Computed values

Ca₂ScTaO₆ (P2₁/m), (101̄) surface plane, CaO₂-terminated, with Ca beneath, from the bulk band edges by r²SCAN => ionisation energy 5.33 eV
SrZn₂F₆ (P3̄1m), (101̄1) surface plane, F-terminated, with F and Zn beneath by r²SCAN => out-of-plane displacement of outer fluorine atoms (positive away from the slab centre) -0.06 angstrom
A15 V₃Sb, (110) surface plane, terminated by a half layer of Sb, with V beneath by r²SCAN => surface energy 2.27 J m-2
YPtGa (Pnma), (001) surface plane, Y-terminated, with Pt beneath by r²SCAN => E_vac − E_F 3.17 eV